Calculated properties

r2SCAN+rVV10 gives Y2Cl3 [C2/m] an Y-projected ⟨ωph⟩ of 145 cm-1 and a Cl-projected ⟨ωph⟩ of 182 cm-1.

DFT-r2SCAN predicts that LaAlO3 [I4/mcm] (remark: has imaginary modes) has a highest polar LO phonon frequency of 729 cm-1.